Compound	Symmetry	Case	Theory	Remark	Defect formation enthalpy ΔH_f [eV]
Na2LiCoH6 (sodium lithium cobalt hydride)	No. 164	neutral Li_Co center, 60-atom simulation cell, with respect to the elemental phases	r²SCAN+rVV10	-	5.05
GaAl2P2Sb	No. 44	neutral V_Al center (next to 4 P), 30-atom simulation cell, with respect to the elemental phases	LDA	doubtful: it includes the strain energy of another functional's geometry	4.39
Ti2VMo5 intermetallic	No. 139	neutral Mo_V center, 32-atom simulation cell, with respect to the elemental phases	HSE06	doubtful: it includes the strain energy of another functional's geometry	-0.26
Pd5Au2Cu intermetallic	No. 55	neutral V_Pd center (site 1 of 3), 32-atom simulation cell, with respect to the elemental phases	r²SCAN+SOC	doubtful: it includes the strain energy of another functional's geometry	1.24